DFT results

r²SCAN predicts that rhombohedral Sc₄Pd₂Al intermetallic (R-3m, rhombohedral) has a length of lattice vector a of 4.672 Å and a unit-cell parameter c of 22.28 Å.
r²SCAN gives a La atom occupying a Sc lattice site (14-fold site) in cubic Sc₂Pd intermetallic (Fd-3m, cubic) (sublattice concentration 1/16) a length of lattice vector a of 12.55 Å, a ⟨dNN⟩ (dopant site, 2-fold coordination) of 2.955 Å and a relative variation of the volume per atom of 2.441 %.
r2SCAN+D3(BJ) predicts that triclinic In₂Se₅ (indium selenide) (P1, triclinic) has a length of lattice vector a of 4.096 Å, a lattice parameter b of 8.040 Å and a unit-cell parameter c of 12.26 Å.
r2SCAN+D3(BJ) predicts that monoclinic TaWS₂Se₂ (Pm, monoclinic) has a length of lattice vector a of 5.739 Å, a lattice parameter b of 3.312 Å and a unit-cell parameter c of 12.64 Å.
r²SCAN gives an Au atom occupying a Ta lattice site in B-Ta₂O₅ (sublattice concentration 1/12) a length of lattice vector a of 12.82 Å, a lattice parameter b of 4.853 Å, a unit-cell parameter c of 5.512 Å, a ⟨dNN⟩ (dopant site, 6-fold coordination) of 1.993 Å and a relative variation of the volume per atom of -0.592 %.
Experimentally, Be12W (I4/mmm) has a = 7.22, c = 4.224 Å (ThMn12 type, X-ray diffraction). r²SCAN gives tetragonal Be₁₂W intermetallic (I4/mmm, tetragonal) a length of lattice vector a of 7.195 Å and a unit-cell parameter c of 4.194 Å.
r²SCAN predicts that rhombohedral Au₂In₂SnBi intermetallic (R3m, rhombohedral) has a length of lattice vector a of 4.646 Å, a unit-cell parameter c of 24.52 Å, a mass density of 10.34 g/cm³, an avg. NN distance rNN of 2.873 Å and a shortest interatomic distance d_min of 2.829 Å.
r²SCAN predicts that tetragonal Ti₅CrRh₄ intermetallic (P4/mmm, tetragonal) has a length of lattice vector a of 3.001 Å, a unit-cell parameter c of 16.11 Å, a mass density of 8.045 g/cm³, an avg. NN distance rNN of 2.629 Å and a shortest interatomic distance d_min of 2.570 Å.
GGA-PBEsol gives Pd substituting for Zr in BaZrO3 (I4/mcm) (1 in 6) a length of lattice vector a of 5.847 Å, a unit-cell parameter c of 8.308 Å, a ⟨dNN⟩ (dopant site, 6-fold coordination) of 2.025 Å and a relative variation of the volume per atom of -2.553 %.
HSE predicts that orthorhombic ordered Cd₀.₇₅Hg₀.₂₅Se (Pmc2₁, orthorhombic) has a length of lattice vector a of 8.705 Å, a lattice parameter b of 7.537 Å and a unit-cell parameter c of 7.105 Å.
r²SCAN gives a N atom occupying an O lattice site in anti-CdI2-type Ti₂O (5.56% N doping) a length of lattice vector a of 2.956 Å, a unit-cell parameter c of 4.804 Å, a ⟨dNN⟩ (dopant site, 6-fold coordination) of 2.097 Å and a relative variation of the volume per atom of 0.079 %.
r²SCAN gives monoclinic Rb₂CaZn₂S₄ (rubidium calcium zinc sulfide) (C2/m, monoclinic) a length of lattice vector a of 15.34 Å, a lattice parameter b of 3.997 Å and a unit-cell parameter c of 7.809 Å.